Computed values

Formula; Space group; Theory; Result
B2 ZrCo; Pm-3m, cubic; r2SCAN meta-GGA; "band center ε_4d − E_F of occupied Zr states -2.42 eV; band center ε_3d − E_F of occupied Co states -2.47 eV"
tetragonal FeNiRh₄In₂; P4/mmm, tetragonal; r2SCAN meta-GGA; "band center ε_5s − E_F of occupied In states -6.72 eV; band center ε_5p − E_F of occupied In states -3.87 eV"
tetragonal NiPt₅Bi; P4/mmm, tetragonal; r2SCAN meta-GGA; "band center ε_3d − E_F of occupied Ni states -2.54 eV; band center ε_5d − E_F of occupied Pt states -3.29 eV; band center ε_6s − E_F of occupied Bi states -11.44 eV"
K3Ce3InSe8; R-3m; r2SCAN+rVV10; band center ε_4f − E_F of occupied Ce states -0.53 eV
Na2CrPuS4; P2/m; r2SCAN meta-GGA; band center ε_3p − E_F of occupied S states -3.46 eV